First-principles data

the gas-phase reaction Al(CH3)3 + HOSiH2OSiH2OH → Al(OSiH2OSiH2OH)(CH3)2 + CH4 (path: proton relay through the neighboring OH; second reactant: a molecular model of a pair of neighbouring silanols; surface modeled: silica) was studied in CCSD(T)//ωB97X-D3(BJ) (remark: not checked against measurements; the direct proton transfer may be lower), where its singlet TS enthalpy relative to isolated reactants (T = 298 K) equals -28.9 kJ/mol.
Within LAK on r²SCAN geometries, an In atom (bonded to 6 O; 3.83 Å from the defect) at an O vacancy (charge +2; the missing O was bonded to 1 In and 3 Zn; nearest metals Zn at 1.9 Å, In at 2.1 Å, Zn at 2.2 Å, Zn at 3.1 Å and Zn at 3.2 Å) in a-InZnO (In:Zn = 1:1) (remark: such values missed their lab check, which had only other elements; a learned potential made the glass) is found to have a C_Q(¹¹⁵In) of -113 MHz.
Within a collision-limit estimate on r²SCAN-D4//PBE0-D3(BJ), the gas-phase reaction TiI(OMe)3 → TiI(OMe)2 + OMe (remark: not checked against measurements) is found to have an upper limit of log10 k∞ (k∞ in s⁻¹) at 200 °C of -24.4, an upper limit of log10 k∞ (k∞ in s⁻¹) at 300 °C of -16.7 and an upper limit of log10 k∞ (k∞ in s⁻¹) at 400 °C of -11.3.
single Sn atom on freestanding 1H-MoSe2 monolayer with two adjacent Se column vacancies (four Se atoms missing) was studied in rev-vdW-DF2 on r²SCAN+rVV10 geometries (remark: not checked against measurements; leaving the opening costs more), where its through-sheet diffusion barrier from where the atom lands equals 1.35 eV.
The band of the rock of CH2 bonded to C and N (mixed with the rock of CH3 bonded to C; rock of CH3 bonded to N; the higher in wavenumber of 2 such; one mode per cell) at the reacting site after the step O-H* + Hf(NEtMe)4 → O-Hf(NEtMe)3* + HNEtMe on hydroxylated α-cristobalite SiO2(101) (single silanols, 4.9 OH/nm²) (in-plane cell area of 1.6 nm²) was studied in r²SCAN+rVV10 (remark: the product may have lower forms), where its relative contribution of the named vibration to the band equals 32 %.
A surface Ti atom (bonded to H and 8 Si, and to S of the adsorbate; level with the adsorbate-free surface's top heavy atom) beside reacted H2S (split into SH (on Si and Ti) and H (on Si and Ti)) on clean C54-TiSi2(001) (adsorption density 0.64 nm⁻²) was studied in r²SCAN+rVV10 (remark: the thin slab distorts; the surface is metastable, as it has a lower form; other products may be lower), where its interatomic distance between bonded Ti and H atoms equals 1.98 Å, its minimum Ti–Si bond length equals 2.59 Å, its longest Ti-Si bond distance equals 3.01 Å and its length of the Ti-S bond to the adsorbed species equals 2.57 Å.
the reactant complex of the gas-phase oxidative addition WCp2 + Si2H6 → W(SiH3)2Cp2 (triplet) was studied in PW6B95-D3(BJ)//ωB97X-D3(BJ) (remark: not checked against measurements; strong spin-orbit coupling is left out), where its ΔH_298 with respect to the isolated reactants equals -16.3 kJ/mol.
Within PBEsol on rescaled r²SCAN geometries, a free-standing 0.84 nm thick (111) film of PtAl [P213] (12 atomic layers, unlike faces with the top one Pt-terminated and cut 0.87 Å above the next Al layer) (remark: not checked against measurements) is found to have a formation energy per atom relative to the parent bulk crystal at 0 K of 0.448 eV per atom and a (E − E_bulk)/A at 0 K (A the nominal surface area) of 2.10 J m⁻².
electron-impact production of Cl⁺ from gaseous TiCl with neutral Ti and 2 free electrons in the final state was studied in CCSD(T)//ωB97X-D3(BJ) (remark: not checked against measurements; a ground state's spin is unsure), where its Eth (thermochemical, 0 K) equals 17.13 eV.
The reaction Ru(EtCp)(dmpd) → C14H19Ru* + H* (by C-H scission; Ru(EtCp)(dmpd) = (2,4-dimethylpentadienyl)(ethylcyclopentadienyl)ruthenium) at a full inhibitor layer of pyridine (bound by pyridine → pyridine*; 2.5 per nm²) on clean ruthenium (0001) surface (1.57 nm² surface unit cell, gas-phase pressure of 10 Pa) was studied in transition-state theory on rev-vdW-DF2//r²SCAN+rVV10 (remark: not checked against measurements; with estimated vibrations), where its activation energy of the reaction from the adsorbed state, from the local Arrhenius slope at 250 °C equals 1.77 eV, its log k (base 10, k in s⁻¹) for the surface reaction from the adsorbed state at 250 °C equals -3.1, its log10 of the reverse rate constant in s⁻¹ at 250 °C equals 8.7 and its base-10 logarithm of the reactive sticking coefficient, 250 °C equals -15.8.
the gas-phase reaction Ba(acac)2 + H2O → Ba(OH)(acac) + Hacac (acac: acetylacetonato) was studied in r²SCAN-D4//PBE0-D3(BJ) (remark: not checked against measurements), where its ΔH(298 K) of reaction equals 97.2 kJ/mol.
a single Sc adatom on free-standing monolayer h-BN containing a B monovacancy with its 3 edge atoms substituted by O (adsorption site, 71-atom periodic sheet) was studied in HSE06+rVV10 on r²SCAN+rVV10 geometries, where its top filled electronic level, measured from the vacuum level on the side where the atom sits equals -2.80 eV and its lowest unoccupied eigenvalue aligned to the electrostatic vacuum potential on the atom's side equals -1.49 eV.